{"formula": "Cu2Mg3Ca4", "sg": "#12", "xc": "r²SCAN", "average partial charge on calcium by Bader partitioning [e]": 1.18, "average partial charge on magnesium by Bader partitioning [e]": -0.35, "average partial charge on copper by Bader partitioning [e]": -1.84}
{"formula": "CuPt2Ti", "sg": "#139", "xc": "r²SCAN", "average partial charge on titanium by Bader partitioning [e]": 1.64, "average partial charge on platinum by Bader partitioning [e]": -0.89, "average partial charge on copper by Bader partitioning [e]": 0.14}
{"formula": "ordered Sc3.5Ga1.5N", "sg": "#65", "xc": "r²SCAN", "average partial charge on scandium by Bader partitioning [e]": 1.46, "average partial charge on gallium by Bader partitioning [e]": -2.05, "average partial charge on nitrogen by Bader partitioning [e]": -2.05}
{"formula": "InZn4La5", "sg": "#123", "xc": "r²SCAN", "average partial charge on lanthanum by Bader partitioning [e]": 1.12, "average partial charge on zinc by Bader partitioning [e]": -1.12, "average partial charge on indium by Bader partitioning [e]": -1.14}
{"formula": "C5H5BO4", "sg": "#14", "xc": "r2SCAN+rVV10", "average partial charge on carbon by Bader partitioning [e]": 0.25, "average partial charge on hydrogen by Bader partitioning [e]": 0.34, "average partial charge on boron by Bader partitioning [e]": 2.32, "average partial charge on oxygen by Bader partitioning [e]": -1.31}
{"formula": "Al14ZnAg", "sg": "#38", "xc": "r²SCAN", "average partial charge on silver by Bader partitioning [e]": -1.06, "average partial charge on zinc by Bader partitioning [e]": -0.46, "average partial charge on aluminum by Bader partitioning [e]": 0.11}
{"formula": "PF5", "sg": "#194", "xc": "r2SCAN+rVV10", "average partial charge on phosphorus by Bader partitioning [e]": 4.01, "average partial charge on fluorine by Bader partitioning [e]": -0.80}
{"formula": "Hf2(AsO4)2(SO4)", "sg": "Cc", "xc": "r²SCAN", "average partial charge on hafnium by Bader partitioning [e]": 2.84, "average partial charge on arsenic by Bader partitioning [e]": 2.97, "average partial charge on sulfur by Bader partitioning [e]": 4.17, "average partial charge on oxygen by Bader partitioning [e]": -1.32}
{"formula": "SnAu3Pd4", "sg": "#139", "xc": "r²SCAN", "average partial charge on palladium by Bader partitioning [e]": -0.08, "average partial charge on gold by Bader partitioning [e]": -0.20, "average partial charge on tin by Bader partitioning [e]": 0.92}
{"formula": "Fe2Ti3WP6O24", "sg": "#1", "xc": "r2SCAN+U", "average partial charge on iron by Bader partitioning [e]": 1.57, "average partial charge on titanium by Bader partitioning [e]": 2.38, "average partial charge on tungsten by Bader partitioning [e]": 2.21, "average partial charge on phosphorus by Bader partitioning [e]": 3.90, "average partial charge on oxygen by Bader partitioning [e]": -1.50}
{"formula": "CuKCsSb", "sg": "#63", "xc": "r2SCAN+rVV10", "average partial charge on cesium by Bader partitioning [e]": 0.69, "average partial charge on potassium by Bader partitioning [e]": 0.74, "average partial charge on copper by Bader partitioning [e]": -0.22, "average partial charge on antimony by Bader partitioning [e]": -1.21}
{"formula": "Zn2AuAg8", "sg": "#12", "xc": "r²SCAN", "average partial charge on silver by Bader partitioning [e]": -0.04, "average partial charge on gold by Bader partitioning [e]": -0.52, "average partial charge on zinc by Bader partitioning [e]": 0.40}
{"formula": "ScRhO3", "sg": "Pnma", "xc": "r²SCAN", "average partial charge on scandium by Bader partitioning [e]": 2.10, "average partial charge on rhodium by Bader partitioning [e]": 1.34, "average partial charge on oxygen by Bader partitioning [e]": -1.15}
{"formula": "C2H18CoN2O12S2", "sg": "#2", "xc": "r2SCAN+U+rVV10", "average partial charge on nitrogen by Bader partitioning [e]": -1.17, "average partial charge on hydrogen by Bader partitioning [e]": 0.47, "average partial charge on cobalt by Bader partitioning [e]": 1.52, "average partial charge on carbon by Bader partitioning [e]": 0.31, "average partial charge on sulfur by Bader partitioning [e]": 4.07, "average partial charge on oxygen by Bader partitioning [e]": -1.37}
{"formula": "Sc2Pt4SnSi", "sg": "Amm2", "xc": "r²SCAN", "average partial charge on scandium by Bader partitioning [e]": 1.70, "average partial charge on platinum by Bader partitioning [e]": -1.19, "average partial charge on tin by Bader partitioning [e]": 0.53, "average partial charge on silicon by Bader partitioning [e]": 0.82}
{"formula": "Cd2Ag3Sr", "sg": "#191", "xc": "r²SCAN", "average partial charge on strontium by Bader partitioning [e]": 1.40, "average partial charge on silver by Bader partitioning [e]": -0.39, "average partial charge on cadmium by Bader partitioning [e]": -0.11}